[rVV10] monoclinic Al1 Ga1 Sn2 Te2 (P2/m, monoclinic): formation enthalpy = -0.18 eV per atom
[DFT-r2SCAN] hexagonal Bi1 Ga3 (P63/mmc, hexagonal) (remark: doubtful: it relaxed to a cell whose proportions differ from the given one's by over 8%): formation enthalpy = 0.19 eV per atom